Formula & Symmetry & Case & Method & Result & experiment \\
\hline
Li10Cu2BN5 & R-3m & - & derived from the RPA on formation and cohesion (on PBEsol's orbitals) & E_form(RPA) normalised by the number of N atoms -1.80 eV & - \\
RhSCl & P63mc & - & r2SCAN+D4 & crystal density 4.93 g cm⁻³ & - \\
Lu2BiS3Cl3 & Pmmn & - & r2SCAN+D4 & magnetization M 0.00 μB per atom & - \\
LiAlSi2O6 & C2/c & - & r2SCAN & shear modulus 85.4 GPa; Young's modulus 215 GPa & shear modulus = 72 GPa (spodumene, single crystal, 298 K, isotropic average); LiAlSi2O6 (keatite type, P41212): Young's modulus = 118 GPa (ceramic) \\
Zr4P3 & R-3m & - & r2SCAN+rVV10 & crystal density 5.49 g cm⁻³; atomization energy per atom 6.20 eV per atom; electronic density of states at the Fermi level N(EF) 0.501 per eV per atom & - \\
Gd2CuO2N & Immm & - & r2SCAN+rVV10 & largest atomic magnetic moment 6.80 μ_B; μ_0M_s 0.00 T; energy of the lowest non-ferromagnetic order relative to the ferromagnetic state -7 meV per magnetic atom & - \\
double perovskite Pb2MgTeO6 & R-3 & - & HSE06 & computed direct gap Eg^dir 4.35 eV; crystal density 8.64 g cm⁻³; formation energy with respect to competing phases 21 meV per atom & - \\
GdPaO4 & P4/mmm & - & PBE & magnetization M 0.00 μB per atom & - \\
Sr2MnHfO6 & I4/m & - & spin-polarised G₀W₀@r2SCAN (with PBEsol+U's spin-orbit coupling added) & CBM spin splitting (G0W0+SOC, r²SCAN starting point) 0.00 eV; r2SCAN+G0W0 band gap with SOC 3.71 eV; spin-orbit-corrected offset of the lowest empty d level above EC in single-shot GW starting from r2SCAN 0.00 eV & - \\
CsCrF3 & P4/mbm & - & PBE & magnetization M 0.00 μB per atom & - \\
Ba4HfTi3O12 & R3m & - & a fit to the RPA's screening (on r2SCAN's bands) & range-separation parameter μ 1.43 Å⁻¹ & - \\
RbSrPt4 & Cmmm & - & LDA & crystal density 12.21 g cm⁻³; electronic density of states at the Fermi level N(EF) 0.38 per eV per atom & - \\
Li2Pd3O7 & P-1 & - & r2SCAN & crystal density 5.55 g cm⁻³; atomization energy per atom 3.86 eV per atom & - \\
PbNb2S2 & P-3m1 & - & PBE & V/N 21.5 Å³/atom & - \\
Ni5V2O10F2 & P-1 & - & r2SCAN+rVV10 & heat of formation -1.83 eV per atom & - \\
CsNiBr3 & Pm-3m & transition: Néel & r2SCAN+rVV10 fit to orders, Monte Carlo & Néel temperature from energy mapping 534 K & CsNiBr3 (P63/mmc): Néel temperature = 14.25 K (upper of two transitions, heat capacity) \\
Rb2BeF4 & Pnma & - & PBE0 & computed direct gap Eg^dir 9.68 eV; crystal density 3.59 g cm⁻³; formation energy with respect to competing phases -32 meV per atom & - \\
LaHg2F7 & Imm2 & - & r2SCAN & magnetization M 0.00 μB per atom & - \\
SmTe2 & P4/nmm & - & r2SCAN+rVV10 & V/N 30.0 Å³/atom & - \\
Ca3Mn3SnGe2 & P4/nmm & - & PBE & magnetization M 0.00 μB per atom & - \\
MgTeO3 & R3c & - & r2SCAN+rVV10 & computed band gap 1.99 eV & - \\
AgCl3 & P-421m & - & PBE & V/N 33.5 Å³/atom & - \\
Co2TaAl & Fm-3m & - & r2SCAN & V/N 13.0 Å³/atom & - \\
Ruddlesden-Popper Sr3Fe2O7 & - & - & r2SCAN & crystal density 5.49 g cm⁻³; formation energy with respect to competing phases 0 meV per atom; atomization energy per atom 5.31 eV per atom; electronic density of states at the Fermi level N(EF) 0.12 per eV per atom & - \\
Na2TiO3 & C2/m & - & r2SCAN & heat of formation -2.66 eV per atom & Na2TiO3 (phase not stated): formation enthalpy = -1591.2 kJ/mol, or -2.7486 eV/atom (298 K) \\
NiMnI2 & P3m1 & - & r2SCAN+rVV10 & magnetization M 0.00 μB per atom & - \\
Cu6InO8Cl & Fm-3m & - & r2SCAN & heat of formation -0.97 eV per atom & - \\
PaUO4Cl2 & Cm & - & r2SCAN+rVV10 & heat of formation -3.25 eV per atom & - \\
CuHgPS4 & I-4 & - & HSE06 & computed band gap 2.38 eV & - \\
Pd6CuZn2Tl & P4/nmm & - & r2SCAN & heat of formation -0.39 eV per atom & - \\
Li2RhF7 & C2/c & - & HSE06 & computed band gap 1.96 eV & - \\
Ti2CdB2 & P-6m2 & - & r2SCAN & V/N 12.8 Å³/atom & - \\